Q: What does r2SCAN+rVV10 give for hexagonal Y6PtBi2 (P-62m)?
A: The total magnetic moment per atom is 0.5 μB per atom.

Task: estimate the r2SCAN meta-GGA result for tetragonal MnPdCu2 (P4/mmm).
Answer: ΔE_f -0.2 eV atom⁻¹

Q: What does r2SCAN meta-GGA give for Ni4Zn3Sn (I4/mmm)?
A: The mean Bader charge on nickel atoms is -0.27 e, the mean Bader charge on zinc atoms is 0.25 e and the mean Bader charge on tin atoms is 0.35 e.

Task: estimate the r2SCAN meta-GGA result for tetragonal VW2Ru9 (P4/mmm).
Answer: mean Bader charge on vanadium atoms 1.18 e, mean Bader charge on tungsten atoms 0.93 e and mean Bader charge on ruthenium atoms -0.34 e

Task: estimate the r2SCAN meta-GGA result for orthorhombic SrZn2Al4 (Cmmm).
Answer: density of states at the Fermi level 0.29 per eV per atom

Q: What does r2SCAN meta-GGA give for tetragonal CoPd4Cu (P4/mmm)?
A: The density of states at the Fermi level is 0.76 per eV per atom.

Task: estimate the r2SCAN meta-GGA result for orthorhombic FeUSe3 (Cmcm).
Answer: closest Fe–Se contact distance 2.51 Å and closest U–Se contact distance 2.90 Å

Q: What does r2SCAN meta-GGA give for Ba4GaGe3 (Pmm2) (remark: metallic, and in good metals electrons carry most of the heat)?
A: The B/G is 1.56, the v_l is 3.31 km/s, the transverse sound velocity is 1.95 km/s, the average elastic wave velocity v_m is 2.16 km/s, the Debye temperature T_D is 199 K and the minimum lattice contribution to the thermal conductivity is 0.38 W/(m·K).

Task: estimate the r2SCAN+U+rVV10 shifted to the HSE06 gap result for trigonal TlNiSbCl6 (P312).
Answer: photon energy at which the direct absorption coefficient reaches 1 μm⁻¹ 3.31 eV, theoretical offset of the absorption onset above the band gap 0.19 eV, photon energy at which the direct absorption coefficient reaches 10 μm⁻¹ 4.38 eV, direct absorption coefficient at 589 nm 0.00 per μm and ideal solar conversion efficiency of a 0.5 micron thick PV cell without phonon-assisted absorption 1.3 %

Task: estimate the r2SCAN+rVV10 shifted to the HSE06 gap result for In2GaAlS4 (I-4).
Answer: RI (long-wavelength limit) 2.72, electronic contribution to the dielectric constant 7.41, real part of the complex refractive index at 589 nm 3.08, long-wavelength Δn 0.233, birefringence at a wavelength of 589 nm 0.264 and photon energy at which the direct absorption coefficient reaches 1 μm⁻¹ 2.38 eV

Q: What does r2SCAN+U+rVV10 shifted to the HSE06 gap give for triclinic KSn2VF8 (P-1)?
A: The RI at 589 nm (vibration direction 36° from b) is 1.66, the refractive index at 589 nm in a direction 36° from the a axis is 1.66 and the refractive index at 589 nm at 13° to the c axis is 1.81.

Q: What does r2SCAN+rVV10 shifted to the HSE06 gap give for orthorhombic Ba2TbInSe5 (Cmc21)?
A: The index of refraction along a at a wavelength of 589 nm is 2.77, the refractive index for 589 nm light polarised parallel to the b-axis is 2.67 and the refractive index for 589 nm light polarised parallel to the c-axis is 2.74.

Task: estimate the r2SCAN meta-GGA result for orthorhombic Ba3Ga3Ge2 (Cmcm).
Answer: volume 30 Å³ per atom

Task: estimate the r2SCAN meta-GGA result for orthorhombic VZn (Cmme).
Answer: C11 218 GPa, C12 139 GPa, C13 108 GPa, C22 236 GPa, C23 52.9 GPa and C33 261 GPa

Q: What does r2SCAN+rVV10 shifted to the HSE06 gap give for C18H36I20N4 (P-1)?
A: The refractive index at 589 nm at 40° to the c axis is 2.70, the RI at 589 nm (vibration direction 44° from b) is 2.71 and the refractive index at 589 nm in a direction 11° from the a axis is 3.88.

Task: estimate the r2SCAN meta-GGA result for Pd2RhS2 (Ibam).
Answer: electric field gradient V_zz at Rh 4.50 ×10²¹ V/m², (V_xx − V_yy)/V_zz at the Rh site 0.57, electric field gradient V_zz at S -4.80 ×10²¹ V/m², (V_xx − V_yy)/V_zz at the S site 0.46, absolute value of eQV_zz/h at the sulfur nucleus 8.06 MHz and highest zero-field quadrupole resonance frequency of the S nuclei 4.17 MHz